Calculated properties

According to r2SCAN, the point defect Ti_In in chalcopyrite copper indium diselenide (doped with 10% titanium) (remark: doubtful) has a total spin moment ms of the cell of 0.957 Bohr magnetons. At the PBEsol level, SrCaTi2O6(1 0 0) in I-42m (8.1 Å thick) shows a surface energy of 1.07 J/m2. At the CHGNet 0.3.0 (machine-learned potential) level, orthorhombic chromium monoboride(0 0 1) (15.9 Å thick) shows a surface energy of 2.23 J/m2. At the PBEsol level, the (11-20) surface of Si2CGe in P3m1 (5.2 Å film) shows a surface energy of 0.73 J/m2. At the r2SCAN level, SnSi3CGe3 in Pm shows a DOS near EF (about ±0.4 eV) of 0.136 states/eV per atom. According to LDA, Ti5Al2C3 in R-3m has a DOS near EF (about ±0.4 eV) of 0.369 states/eV per atom. At the PBEsol level, LaB2C2 in P4/mbm shows an E_f of -0.48 eV atom⁻¹. At the PBE level, HfZrTiN3(0 1 0) in Imm2 (4.5 Å thick) shows a workfunction of 2.73 eV.